DFT results

glassy Nb0.5Pb0.5O1.75 was studied in r²SCAN with HSE06's shift (remark: a learned potential made the glass), where its calculated Tauc optical gap equals 3.85 eV and its refractive index at 633 nm equals 2.304. Within r²SCAN with HSE06's shift, glassy Se0.49Ge0.23Te0.2Sb0.08 (remark: a learned potential made the glass; this method failed a lab check: Tauc gap, between like materials) is found to have a calculated Tauc optical gap of 1.15 eV. Within r²SCAN with HSE06's shift, amorphous Al49Si20Lu19Hf12 oxide (remark: a learned potential made the glass) is found to have a calculated Tauc optical gap of 5.97 eV and a refractive index at 633 nm of 1.765. amorphous As29Sb20Te51 was studied in r²SCAN with HSE06's shift (remark: a learned potential made the glass; this method failed a lab check: Tauc gap, between like materials), where its calculated Tauc optical gap equals 0.654 eV. Within r²SCAN with HSE06's shift, glassy Se0.42Ge0.34Ga0.24 (remark: a learned potential made the glass; this method failed a lab check: Tauc gap, between like materials) is found to have a calculated Tauc optical gap of 0.856 eV. glassy Si0.7Ca0.3O1.7 was studied in r²SCAN with HSE06's shift (remark: a learned potential made the glass), where its calculated Tauc optical gap equals 6.23 eV and its refractive index at 633 nm equals 1.566. Within r²SCAN with HSE06's shift, amorphous Al61Mg23Sr16 oxynitride with 47% N (remark: a learned potential made the glass) is found to have a calculated Tauc optical gap of 3.56 eV and a refractive index at 633 nm of 1.906. Within r²SCAN with HSE06's shift, glassy aluminum boron silicon oxynitride (Al0.39B0.32Si0.29O0.674N0.647) (remark: a learned potential made the glass) is found to have a calculated Tauc optical gap of 4.98 eV and a refractive index at 633 nm of 1.822. Within r²SCAN with HSE06's shift, amorphous Sb39Ge29S32 (remark: a learned potential made the glass; this method failed a lab check: Tauc gap, between like materials) is found to have a calculated Tauc optical gap of 0.404 eV. Within r²SCAN with HSE06's shift, amorphous Al40Si40Ca20 oxynitride with 28% N (remark: a learned potential made the glass) is found to have a calculated Tauc optical gap of 5.28 eV and a refractive index at 633 nm of 1.738. amorphous Hf75Al13Si12 oxynitride with 16% N was studied in r²SCAN with HSE06's shift (remark: a learned potential made the glass), where its calculated Tauc optical gap equals 4.41 eV and its refractive index at 633 nm equals 2.098. Within r²SCAN with HSE06's shift, amorphous Si61Sr20Al19 oxide (remark: a learned potential made the glass) is found to have a calculated Tauc optical gap of 6.53 eV and a refractive index at 633 nm of 1.556.